Relaxed structures from a DFT study of Na on Ga's site at the threading edge (a-type) dislocation in GaN (P63mc)

They can include metastable forms and reference structures, such as a clean host or a free molecule. Learned potentials proposed many of the starting structures, and made any amorphous part.

The defect in the dipole's cell (Ga339N340Na, charge -1, net moment 1 μB), relaxed in r2SCAN:
680
Lattice="27.1075 0 -0.0001 1.6682 27.6389 -0.0003 0 0 10.3674" pbc="T T T"
Ga 22.824 0.216 0.002
Ga 16.07 0.317 0
Ga 26.227 0.374 0.003
Ga 12.675 0.517 -0.001
Ga 2.528 0.556 0.003
Ga 5.923 0.706 0.002
Ga 9.284 0.694 0.001
Ga 24.466 2.961 -0.001
Ga 0.732 3.107 0
Ga 4.15 3.303 0
Ga 7.612 3.469 0.001
Ga 27.401 8.536 0
Ga 3.323 8.746 -0.001
Ga 25.76 11.26 0
Ga 27.202 14.199 -0.001
Ga 3.066 14.464 -0.001
Ga 25.647 16.916 0
Ga 1.514 17.181 0.002
Ga 4.553 17.349 0.002
Ga 7.632 17.413 0
Ga 24.009 19.62 0.004
Ga 26.969 19.894 0.005
Ga 2.936 20.065 0.004
Ga 6.058 20.159 0.002
Ga 9.195 20.174 0
Ga 24.899 22.511 0.005
Ga 28.215 22.717 0.003
Ga 4.37 22.853 0.002
Ga 7.614 22.915 0
Ga 26.286 25.275 0.006
Ga 2.586 25.463 0.003
Ga 5.942 25.599 0.001
Ga 9.258 25.638 0
Ga 21.207 19.161 0.092
Na 21.097 22.17 0.213
N 18.031 8.44 1.946
N 21.158 8.385 1.947
N 24.294 8.421 1.948
N 27.405 8.548 1.947
N 14.939 8.58 1.945
N 3.329 8.767 1.939
N 11.922 8.794 1.936
N 6.15 9.17 1.89
N 9.107 9.187 1.887
N 19.637 11.194 1.936
N 22.7 11.175 1.938
N 16.602 11.328 1.938
N 25.751 11.277 1.94
N 1.645 11.492 1.94
N 13.611 11.538 1.936
N 4.577 11.798 1.925
N 10.68 11.822 1.922
N 7.627 11.931 1.918
N 21.175 13.942 1.924
N 24.201 13.998 1.93
N 18.165 14.069 1.928
N 27.185 14.221 1.938
N 15.187 14.292 1.933
N 3.046 14.486 1.937
N 12.214 14.523 1.932
N 6.088 14.639 1.933
N 9.17 14.651 1.932
N 22.685 16.692 1.91
N 19.701 16.781 1.914
N 25.635 16.935 1.933
N 16.751 17.042 1.927
N 1.501 17.2 1.942
N 13.76 17.255 1.934
N 4.544 17.362 1.942
N 7.629 17.422 1.94
N 10.715 17.386 1.938
N 21.243 19.51 1.862
N 24.039 19.624 1.924
N 18.388 19.783 1.908
N 26.981 19.907 1.943
N 15.386 19.981 1.931
N 2.94 20.071 1.946
N 12.311 20.114 1.941
N 6.058 20.161 1.947
N 9.192 20.176 1.945
N 17.367 22.597 1.935
N 14.084 22.784 1.949
N 19.458 0.156 1.969
N 22.823 0.18 1.972
N 16.064 0.297 1.966
N 26.229 0.339 1.966
N 2.527 0.524 1.966
N 12.669 0.494 1.965
N 5.921 0.686 1.97
N 9.28 0.677 1.97
N 17.824 2.922 1.963
N 21.139 2.88 1.962
N 24.466 2.935 1.964
N 0.734 3.078 1.964
N 14.467 3.065 1.963
N 4.149 3.27 1.968
N 11.064 3.268 1.968
N 7.609 3.461 1.982
N 19.521 5.628 1.957
N 22.775 5.625 1.957
N 16.258 5.71 1.958
N 26.053 5.703 1.959
N 2.272 5.86 1.963
N 12.947 5.874 1.963
N 5.69 6.132 1.974
N 9.537 6.148 1.974
N 24.914 22.497 1.964
N 28.218 22.702 1.957
N 4.369 22.84 1.956
N 7.611 22.905 1.955
N 10.845 22.886 1.953
N 22.816 25.028 1.978
N 19.342 25.158 1.954
N 26.294 25.239 1.971
N 2.588 25.432 1.963
N 15.926 25.368 1.961
N 12.568 25.547 1.96
N 5.939 25.577 1.962
N 9.254 25.621 1.962
Ga 19.472 2.005 2.592
Ga 22.807 2.028 2.594
Ga 16.116 2.134 2.592
Ga 26.181 2.173 2.595
Ga 12.728 2.331 2.594
Ga 2.478 2.358 2.597
Ga 5.908 2.54 2.599
Ga 9.309 2.532 2.598
Ga 21.145 4.72 2.591
Ga 17.87 4.762 2.591
Ga 24.428 4.773 2.593
Ga 0.644 4.908 2.594
Ga 14.564 4.899 2.591
Ga 4.038 5.102 2.599
Ga 11.184 5.102 2.597
Ga 7.61 5.322 2.635
Ga 16.436 7.548 2.592
Ga 19.577 7.467 2.592
Ga 22.736 7.464 2.592
Ga 25.892 7.538 2.594
Ga 1.902 7.679 2.595
Ga 13.339 7.695 2.593
Ga 4.925 7.89 2.595
Ga 10.332 7.905 2.593
Ga 21.163 10.219 2.59
Ga 18.08 10.277 2.59
Ga 24.254 10.254 2.592
Ga 15.039 10.421 2.59
Ga 27.318 10.384 2.594
Ga 3.216 10.603 2.59
Ga 12.046 10.634 2.587
Ga 6.133 10.96 2.589
Ga 9.131 10.973 2.587
Ga 19.636 13.021 2.584
Ga 22.7 12.999 2.586
Ga 25.751 13.105 2.59
Ga 16.613 13.166 2.584
Ga 1.64 13.329 2.59
Ga 13.631 13.382 2.585
Ga 4.606 13.609 2.592
Ga 10.662 13.633 2.589
Ga 7.633 13.728 2.59
Ga 21.167 15.755 2.573
Ga 24.218 15.813 2.585
Ga 18.155 15.901 2.576
Ga 15.194 16.14 2.581
Ga 27.198 16.055 2.59
Ga 3.066 16.313 2.593
Ga 12.206 16.352 2.587
Ga 6.102 16.457 2.593
Ga 9.166 16.469 2.591
Ga 22.64 18.501 2.562
Ga 19.749 18.629 2.551
Ga 25.595 18.757 2.593
Ga 16.832 18.896 2.57
Ga 1.455 19.036 2.595
Ga 13.818 19.094 2.583
Ga 4.522 19.19 2.593
Ga 7.63 19.25 2.591
Ga 10.74 19.216 2.589
Ga 18.934 21.564 2.591
Ga 26.66 21.718 2.593
Ga 15.677 21.807 2.564
Ga 2.781 21.896 2.59
Ga 12.441 21.945 2.582
Ga 6.008 21.992 2.59
Ga 9.225 22.008 2.588
Ga 21.012 24.237 2.648
Ga 24.608 24.32 2.598
Ga 17.583 24.415 2.57
Ga 28.044 24.525 2.593
Ga 14.209 24.613 2.583
Ga 4.296 24.671 2.591
Ga 7.607 24.741 2.59
Ga 10.897 24.722 2.588
Ga 22.805 26.903 2.593
Ga 19.395 26.998 2.581
Ga 26.225 27.075 2.595
Ga 15.997 27.2 2.589
Ga 2.53 27.263 2.594
Ga 5.921 27.418 2.593
Ga 12.612 27.388 2.59
Ga 9.268 27.465 2.592
Ga 7.634 8.446 2.717
Ga 23.578 21.311 2.716
N 20.761 22.331 2.755
N 21.147 4.74 4.55
N 17.873 4.784 4.55
N 16.445 7.546 4.537
N 19.58 7.469 4.539
N 22.736 7.467 4.54
N 25.886 7.539 4.538
N 1.885 7.672 4.534
N 13.359 7.685 4.532
N 4.892 7.866 4.523
N 10.368 7.879 4.521
N 7.636 8.155 4.51
N 21.163 10.211 4.532
N 24.259 10.245 4.534
N 18.077 10.264 4.531
N 15.033 10.402 4.531
N 27.326 10.368 4.533
N 3.227 10.583 4.529
N 12.037 10.613 4.527
N 6.149 10.917 4.506
N 9.117 10.931 4.504
N 19.63 13.003 4.522
N 22.706 12.984 4.524
N 16.6 13.144 4.524
N 25.767 13.087 4.528
N 1.661 13.306 4.531
N 13.613 13.356 4.527
N 4.624 13.584 4.523
N 10.646 13.607 4.521
N 7.634 13.706 4.518
N 21.167 15.73 4.505
N 24.236 15.79 4.516
N 18.141 15.874 4.512
N 27.217 16.029 4.529
N 15.176 16.107 4.523
N 3.082 16.291 4.532
N 12.19 16.328 4.527
N 6.108 16.44 4.53
N 9.16 16.451 4.528
N 22.678 18.454 4.481
N 19.729 18.578 4.481
N 25.604 18.729 4.523
N 16.81 18.852 4.512
N 1.46 19.016 4.538
N 13.804 19.071 4.529
N 4.525 19.179 4.538
N 7.629 19.241 4.537
N 10.732 19.203 4.534
N 15.627 21.804 4.53
N 2.784 21.9 4.548
N 12.425 21.945 4.541
N 6.007 21.996 4.546
N 9.22 22.01 4.544
N 17.564 24.462 4.548
N 14.197 24.638 4.549
N 19.473 2.041 4.558
N 22.814 2.063 4.558
N 16.109 2.18 4.555
N 26.185 2.208 4.556
N 2.48 2.393 4.559
N 12.722 2.368 4.559
N 5.908 2.565 4.569
N 9.304 2.558 4.568
N 24.429 4.796 4.55
N 0.64 4.934 4.552
N 14.567 4.925 4.551
N 4.033 5.13 4.561
N 11.186 5.13 4.561
N 7.609 5.333 4.594
N 23.506 21.349 4.58
N 18.768 21.535 4.552
N 26.662 21.722 4.553
N 24.624 24.346 4.569
N 21.019 24.42 4.625
N 28.048 24.55 4.557
N 4.298 24.692 4.554
N 10.891 24.738 4.55
N 7.605 24.757 4.552
N 22.82 26.957 4.567
N 19.378 27.077 4.553
N 26.233 27.114 4.56
N 15.985 27.245 4.555
N 2.534 27.298 4.557
N 5.923 27.445 4.559
N 12.603 27.417 4.557
N 9.265 27.488 4.558
Ga 20.537 22.492 4.787
Ga 19.452 0.18 5.182
Ga 22.819 0.212 5.186
Ga 16.059 0.337 5.184
Ga 26.226 0.373 5.187
Ga 12.67 0.523 5.184
Ga 2.527 0.556 5.186
Ga 5.923 0.706 5.185
Ga 9.283 0.696 5.184
Ga 17.823 2.942 5.181
Ga 21.137 2.897 5.183
Ga 24.465 2.959 5.183
Ga 0.731 3.107 5.184
Ga 14.467 3.093 5.182
Ga 4.15 3.303 5.184
Ga 11.066 3.298 5.182
Ga 7.611 3.469 5.185
Ga 19.522 5.635 5.18
Ga 22.773 5.634 5.181
Ga 16.263 5.718 5.178
Ga 26.047 5.715 5.18
Ga 2.265 5.872 5.176
Ga 12.955 5.883 5.173
Ga 5.694 6.156 5.171
Ga 9.537 6.174 5.17
Ga 18.032 8.433 5.181
Ga 21.158 8.381 5.181
Ga 24.292 8.415 5.182
Ga 27.401 8.536 5.184
Ga 14.945 8.565 5.181
Ga 3.323 8.746 5.183
Ga 11.933 8.772 5.18
Ga 6.184 9.114 5.161
Ga 9.08 9.131 5.159
Ga 19.632 11.183 5.179
Ga 22.702 11.164 5.181
Ga 16.595 11.313 5.179
Ga 25.759 11.262 5.184
Ga 1.657 11.47 5.182
Ga 13.603 11.516 5.178
Ga 4.599 11.77 5.177
Ga 10.663 11.795 5.175
Ga 7.63 11.907 5.175
Ga 21.17 13.929 5.176
Ga 24.21 13.982 5.181
Ga 18.153 14.054 5.174
Ga 27.203 14.198 5.181
Ga 15.172 14.272 5.175
Ga 3.066 14.464 5.183
Ga 12.199 14.502 5.178
Ga 6.098 14.624 5.181
Ga 9.166 14.635 5.18
Ga 22.686 16.667 5.171
Ga 19.691 16.759 5.163
Ga 25.65 16.915 5.18
Ga 16.736 17.027 5.17
Ga 1.514 17.18 5.185
Ga 13.753 17.237 5.177
Ga 4.553 17.349 5.185
Ga 7.632 17.413 5.183
Ga 10.712 17.374 5.181
Ga 24.03 19.62 5.166
Ga 18.378 19.76 5.176
Ga 26.972 19.894 5.186
Ga 15.394 19.971 5.173
Ga 2.938 20.065 5.187
Ga 12.316 20.107 5.18
Ga 6.059 20.159 5.185
Ga 9.195 20.173 5.183
Ga 24.902 22.505 5.175
Ga 17.309 22.621 5.186
Ga 28.216 22.716 5.178
Ga 14.079 22.793 5.175
Ga 4.37 22.853 5.184
Ga 7.613 22.915 5.183
Ga 10.846 22.895 5.181
Ga 22.805 25.084 5.217
Ga 19.313 25.241 5.214
Ga 26.286 25.274 5.188
Ga 15.927 25.398 5.178
Ga 2.586 25.463 5.186
Ga 5.941 25.599 5.185
Ga 9.257 25.638 5.183
Ga 12.572 25.567 5.181
Ga 21.237 19.298 5.306
N 20.45 22.494 6.875
N 16.063 0.297 7.15
N 26.23 0.341 7.15
N 2.528 0.525 7.149
N 12.666 0.498 7.149
N 17.824 2.92 7.147
N 21.138 2.877 7.147
N 24.465 2.934 7.147
N 0.734 3.078 7.147
N 14.467 3.066 7.147
N 19.521 5.628 7.14
N 22.774 5.625 7.141
N 16.258 5.71 7.142
N 26.052 5.703 7.143
N 2.272 5.861 7.147
N 12.947 5.874 7.146
N 18.031 8.441 7.13
N 21.158 8.386 7.131
N 24.293 8.421 7.131
N 27.404 8.548 7.13
N 14.939 8.58 7.129
N 3.329 8.766 7.122
N 11.922 8.794 7.12
N 6.15 9.17 7.074
N 9.107 9.187 7.071
N 19.638 11.195 7.12
N 22.7 11.176 7.121
N 16.603 11.33 7.121
N 25.75 11.278 7.124
N 1.646 11.489 7.123
N 13.611 11.537 7.12
N 4.577 11.798 7.108
N 10.68 11.822 7.105
N 7.627 11.931 7.102
N 21.175 13.947 7.108
N 24.199 14.002 7.114
N 18.167 14.074 7.11
N 27.187 14.215 7.121
N 15.187 14.291 7.117
N 3.047 14.484 7.12
N 12.214 14.522 7.116
N 6.089 14.639 7.117
N 9.17 14.65 7.115
N 22.679 16.707 7.091
N 19.709 16.794 7.088
N 25.645 16.919 7.115
N 16.748 17.041 7.109
N 1.504 17.197 7.125
N 13.759 17.253 7.118
N 4.546 17.361 7.125
N 7.63 17.422 7.124
N 10.715 17.385 7.122
N 21.245 19.592 7.112
N 24.076 19.576 7.087
N 18.37 19.766 7.092
N 26.993 19.903 7.129
N 15.379 19.981 7.114
N 2.946 20.071 7.13
N 12.308 20.114 7.124
N 6.06 20.161 7.13
N 9.192 20.176 7.129
N 24.987 22.507 7.135
N 17.298 22.615 7.131
N 28.244 22.709 7.135
N 4.377 22.842 7.138
N 14.068 22.785 7.131
N 7.612 22.906 7.138
N 10.839 22.887 7.136
N 2.593 25.435 7.146
N 15.908 25.377 7.141
N 12.563 25.55 7.143
N 5.941 25.579 7.146
N 9.252 25.622 7.146
N 19.456 0.145 7.153
N 22.821 0.177 7.154
N 5.921 0.687 7.154
N 9.278 0.679 7.153
N 4.15 3.271 7.152
N 11.063 3.269 7.152
N 7.609 3.462 7.166
N 5.69 6.132 7.158
N 9.536 6.149 7.157
N 22.847 25.012 7.173
N 19.296 25.162 7.163
N 26.305 25.242 7.153
Ga 22.643 18.513 7.744
Ga 19.745 18.633 7.733
Ga 18.864 21.564 7.746
Ga 19.472 2 7.776
Ga 22.806 2.025 7.778
Ga 16.116 2.134 7.779
Ga 26.181 2.174 7.779
Ga 12.727 2.333 7.779
Ga 2.478 2.359 7.781
Ga 5.908 2.541 7.783
Ga 9.309 2.533 7.782
Ga 21.144 4.719 7.776
Ga 17.871 4.761 7.775
Ga 24.428 4.773 7.776
Ga 0.644 4.909 7.777
Ga 14.564 4.899 7.776
Ga 4.038 5.102 7.782
Ga 11.184 5.103 7.781
Ga 7.61 5.322 7.819
Ga 16.437 7.548 7.775
Ga 19.577 7.467 7.775
Ga 22.736 7.463 7.776
Ga 25.892 7.538 7.777
Ga 1.902 7.68 7.779
Ga 13.339 7.695 7.777
Ga 4.925 7.889 7.779
Ga 10.332 7.905 7.777
Ga 21.163 10.219 7.773
Ga 18.081 10.278 7.773
Ga 24.254 10.255 7.776
Ga 15.04 10.422 7.773
Ga 27.317 10.384 7.777
Ga 3.217 10.602 7.774
Ga 12.046 10.633 7.771
Ga 6.134 10.959 7.772
Ga 9.131 10.973 7.771
Ga 19.637 13.023 7.767
Ga 22.699 13 7.77
Ga 25.75 13.106 7.774
Ga 16.615 13.168 7.767
Ga 1.642 13.326 7.774
Ga 13.631 13.381 7.769
Ga 4.607 13.608 7.776
Ga 10.662 13.633 7.773
Ga 7.633 13.728 7.774
Ga 21.166 15.76 7.757
Ga 24.213 15.817 7.766
Ga 18.16 15.907 7.754
Ga 27.204 16.044 7.775
Ga 15.193 16.137 7.766
Ga 3.069 16.31 7.777
Ga 12.206 16.351 7.771
Ga 6.103 16.456 7.776
Ga 9.166 16.468 7.775
Ga 25.624 18.728 7.783
Ga 16.818 18.889 7.767
Ga 1.467 19.031 7.779
Ga 13.812 19.092 7.768
Ga 4.526 19.189 7.777
Ga 7.631 19.249 7.775
Ga 10.738 19.215 7.773
Ga 26.716 21.721 7.781
Ga 15.643 21.804 7.773
Ga 2.796 21.897 7.775
Ga 12.432 21.945 7.769
Ga 6.012 21.992 7.774
Ga 9.224 22.008 7.772
Ga 21.011 24.191 7.792
Ga 24.634 24.318 7.792
Ga 17.547 24.423 7.779
Ga 28.053 24.53 7.777
Ga 14.2 24.614 7.769
Ga 4.3 24.673 7.775
Ga 7.607 24.741 7.774
Ga 10.894 24.722 7.772
Ga 22.806 26.894 7.789
Ga 19.394 27 7.795
Ga 26.227 27.077 7.778
Ga 15.992 27.205 7.776
Ga 2.532 27.265 7.778
Ga 5.922 27.419 7.777
Ga 12.61 27.39 7.775
Ga 9.267 27.466 7.776
Ga 7.634 8.446 7.9
Ga 23.797 21.247 7.895
N 19.686 18.515 9.646
N 19.473 2.039 9.74
N 22.818 2.068 9.741
N 16.112 2.169 9.741
N 26.186 2.209 9.74
N 2.48 2.393 9.743
N 12.724 2.364 9.743
N 21.147 4.739 9.733
N 17.872 4.781 9.733
N 24.43 4.797 9.734
N 0.64 4.934 9.735
N 14.568 4.921 9.735
N 4.034 5.13 9.745
N 11.187 5.128 9.744
N 16.444 7.544 9.721
N 19.58 7.468 9.723
N 22.736 7.466 9.723
N 25.887 7.539 9.722
N 1.885 7.672 9.717
N 13.359 7.683 9.716
N 4.892 7.866 9.707
N 10.368 7.877 9.705
N 7.636 8.155 9.694
N 21.163 10.209 9.716
N 24.26 10.244 9.717
N 18.076 10.261 9.715
N 15.031 10.399 9.714
N 27.327 10.368 9.717
N 3.227 10.584 9.713
N 12.037 10.611 9.71
N 6.149 10.917 9.69
N 9.117 10.931 9.688
N 19.628 12.997 9.705
N 22.708 12.98 9.707
N 16.594 13.135 9.707
N 25.77 13.084 9.711
N 1.661 13.306 9.715
N 13.61 13.353 9.711
N 4.624 13.584 9.707
N 10.645 13.607 9.704
N 7.634 13.706 9.702
N 21.167 15.72 9.69
N 24.243 15.781 9.697
N 18.127 15.852 9.69
N 27.216 16.03 9.714
N 15.171 16.102 9.707
N 3.081 16.291 9.716
N 12.189 16.328 9.711
N 6.108 16.44 9.714
N 9.159 16.451 9.712
N 22.699 18.428 9.651
N 25.594 18.735 9.715
N 16.801 18.836 9.703
N 1.459 19.016 9.722
N 13.803 19.07 9.713
N 4.524 19.179 9.722
N 7.628 19.241 9.721
N 10.732 19.203 9.719
N 23.515 21.35 9.722
N 18.828 21.492 9.669
N 26.663 21.723 9.741
N 15.639 21.802 9.73
N 2.784 21.9 9.733
N 12.428 21.946 9.727
N 6.008 21.996 9.731
N 9.221 22.011 9.729
N 17.578 24.449 9.74
N 21.078 24.382 9.695
N 28.051 24.55 9.742
N 14.202 24.636 9.734
N 4.299 24.692 9.738
N 10.893 24.738 9.735
N 7.606 24.757 9.736
N 26.237 27.116 9.743
N 15.99 27.235 9.741
N 2.536 27.298 9.741
N 5.924 27.445 9.743
N 12.605 27.416 9.741
N 9.266 27.488 9.742
N 5.909 2.565 9.752
N 9.305 2.557 9.752
N 7.61 5.333 9.778
N 24.633 24.346 9.756
N 22.834 26.975 9.753
N 19.388 27.053 9.752
Ga 6.184 9.115 10.345
Ga 9.08 9.13 10.343
Ga 18.386 19.773 10.329
Ga 17.407 22.583 10.333
Ga 19.398 25.15 10.341
Ga 19.454 0.175 10.363
Ga 17.823 2.938 10.364
Ga 21.138 2.896 10.365
Ga 14.471 3.087 10.365
Ga 11.068 3.295 10.366
Ga 19.522 5.633 10.363
Ga 22.773 5.633 10.364
Ga 16.263 5.716 10.361
Ga 26.048 5.715 10.363
Ga 2.266 5.872 10.359
Ga 12.956 5.881 10.357
Ga 5.694 6.156 10.355
Ga 9.538 6.173 10.354
Ga 18.032 8.43 10.364
Ga 21.158 8.379 10.365
Ga 24.292 8.414 10.366
Ga 14.944 8.563 10.365
Ga 11.933 8.771 10.364
Ga 19.632 11.178 10.363
Ga 22.702 11.161 10.365
Ga 16.592 11.307 10.362
Ga 1.657 11.47 10.366
Ga 13.602 11.514 10.361
Ga 4.599 11.77 10.361
Ga 10.663 11.794 10.359
Ga 7.63 11.907 10.358
Ga 21.17 13.919 10.36
Ga 18.147 14.04 10.358
Ga 24.213 13.975 10.365
Ga 15.17 14.268 10.359
Ga 12.199 14.502 10.362
Ga 6.098 14.624 10.365
Ga 9.166 14.635 10.364
Ga 22.694 16.645 10.358
Ga 19.672 16.72 10.355
Ga 16.733 17.019 10.354
Ga 13.752 17.237 10.36
Ga 10.711 17.374 10.365
Ga 15.398 19.969 10.356
Ga 12.317 20.108 10.364
Ga 14.093 22.791 10.361
Ga 10.849 22.895 10.365
Ga 22.774 25.079 10.351
Ga 15.946 25.381 10.365
Ga 12.577 25.564 10.365
